Simulation summary

crystal & symmetry & system & functional & remark & result & observed \\
\hline
AsGa$_{2}$N & P3m1 & - & PBE & - & N(E) within ~0.2 eV of E$_{F}$ 0.139 states/eV per atom & - \\
PdAuSn8 & C222 & +1.5% biaxial strain in the (001) plane & LDA (VWN) & doubtful & N(E) within ~0.2 eV of E$_{F}$ 0.444 states/eV per atom & - \\
HMoTi & Amm2 & under biaxial strain of -0.8% in the (001) plane & PBEsol & - & N(E) within ~0.2 eV of E$_{F}$ 0.659 states/eV per atom; average v$_{F}$ 4.152 10⁵ m/s; strain-induced change in total energy 1.768 meV/atom; average in-plane stress (σ$_{xx}$ + σ$_{yy}$)/2 (tensile > 0) -2.977 GPa & - \\
Hf$_{2}$S$_{3}$Te$_{3}$ & - & freestanding sheet & r2SCAN & - & N(E) within ~0.2 eV of E$_{F}$ 0.147 states/eV per atom & - \\
CoNi$_{2}$Ru & F$\bar{4}$3m & keeping the MnCoNi$_{2}$ lattice & AM05 & - & N(E) within ~0.2 eV of E$_{F}$ 1.801 states/eV per atom; average v$_{F}$ 1.476 10⁵ m/s; spin polarization near the Fermi level 6.71 %; maximum atom-resolved spin moment 1.511 μB & - \\
Cl$_{6}$Re & R$\bar{3}$ & P = 2 GPa & LDA & - & N(E) within ~0.2 eV of E$_{F}$ 0.777 states/eV per atom; maximum atom-resolved spin moment 0.000 μB & - \\
W2Co2CuAl3 & Pmmm & +1.5% biaxial strain in the (100) plane & vdW-DF-cx & - & N(E) within ~0.2 eV of E$_{F}$ 0.820 states/eV per atom & - \\
BaO$_{3}$Ta & Pm$\bar{3}$m & - & LDA & doubtful & N(E) within ~0.2 eV of E$_{F}$ 0.220 states/eV per atom & - \\
Ge$_{2}$HfTi & Pmma & - & LAK & - & N(E) within ~0.2 eV of E$_{F}$ 0.431 states/eV per atom & - \\
FePd2Pt & Pmmm & +1.6% uniaxial strain along [010] & PBE & - & N(E) within ~0.2 eV of E$_{F}$ 0.924 states/eV per atom; average v$_{F}$ 3.341 10⁵ m/s; spin polarization near the Fermi level -32.97 %; maximum atom-resolved spin moment 3.082 μB & - \\
δ-AuSn & - & uniaxially strained by -1% along [1$\bar{1}$00] & MS2 & - & N(E) within ~0.2 eV of E$_{F}$ 0.333 states/eV per atom; average v$_{F}$ 11.28 10⁵ m/s & - \\
TaSi4C5 & P3m1 & +1.5% biaxial strain in the (0001) plane & rev-vdW-DF2 & - & N(E) within ~0.2 eV of E$_{F}$ 0.253 states/eV per atom & - \\
AuBa$_{2}$S$_{4}$Sb & Pmmm & P = 1 GPa & PBEsol & doubtful & N(E) within ~0.2 eV of E$_{F}$ 0.310 states/eV per atom & - \\
CoHfLa$_{2}$O$_{6}$ & Fm$\bar{3}$m & - & PBEsol & not the ground state; doubtful: the run may have ended in a false, metastable or unconverged electronic or spin state & N(E) within ~0.2 eV of E$_{F}$ 0.547 states/eV per atom; spin polarization near the Fermi level -75.77 %; maximum atom-resolved spin moment 2.490 μB & - \\
fluorite-type CoSi2 & Fm-3m & - & PBEsol & - & N(E) within ~0.2 eV of E$_{F}$ 0.338 states/eV per atom; average v$_{F}$ 7.564 10⁵ m/s; ħω_p (directional average) 6.468 eV; ρ$_{0λ}$ averaged over transport directions 9.204 10⁻¹⁶ Ω m² & plasma energy 5.8 eV (optical) \\
delta1-MoN & - & - & PBE+SOC & - & N(E) within ~0.2 eV of E$_{F}$ 0.571 states/eV per atom; average v$_{F}$ 5.959 10⁵ m/s & - \\